an isolated pair of neutral Mn and Ru atoms, lowest electronic state found, positive if the Ru end is positive by scalar-relativistic r2SCAN -> electric dipole moment at an internuclear distance of 2 Å -0.11 D
gaseous CH2CCHC(CH2)OH by PBE0-D3(BJ) -> magnitude of the electric dipole moment, μ 2.11 D, highest occupied molecular orbital (HOMO) level -6.43 eV, theoretical HOMO-LUMO gap 5.67 eV, zero-point energy 248.1 kJ/mol, standard entropy S° at 298 K 327 J/(mol K)
gaseous In(NH2)3, name: triamidoindium by ωB97M-V without VV10//ωB97X-D3(BJ) -> μ_tot 2.41 D
gaseous TaFCl2, name: dichlorofluorotantalum by ωB97M-V without VV10//ωB97X-D3(BJ) (remark: a ground state's spin is unsure; spin-contaminated) -> μ_tot 0.16 D
gaseous Al(N(CH3)2)2(CH3) by PBE0-D3(BJ) -> magnitude of the electric dipole moment, μ 0.15 D, highest occupied molecular orbital (HOMO) level -5.85 eV, theoretical HOMO-LUMO gap 5.51 eV, zero-point energy 526.1 kJ/mol, standard entropy S° at 298 K 458 J/(mol K)
Se–Ir pair (neutral atoms, isolated), lowest-energy state found, μ > 0 for Ir(δ+) polarity by scalar-relativistic r2SCAN -> electric dipole moment at an internuclear distance of 0.35 Å -2.38 D, electric dipole moment at an internuclear distance of 0.4 Å -1.14 D, electric dipole moment at an internuclear distance of 0.45 Å -2.35 D, electric dipole moment at an internuclear distance of 0.5 Å -4.15 D, electric dipole moment at an internuclear distance of 0.6 Å -3.21 D, electric dipole moment at an internuclear distance of 0.7 Å -2.63 D
gaseous ZnFCl, name: chlorofluorozinc by ωB97M-V without VV10//ωB97X-D3(BJ) -> μ_tot 0.62 D
gaseous Zr(SH)2, name: bis(sulfanyl)zirconium by ωB97M-V without VV10//ωB97X-D3(BJ) (remark: a ground state's spin is unsure) -> μ_tot 3.10 D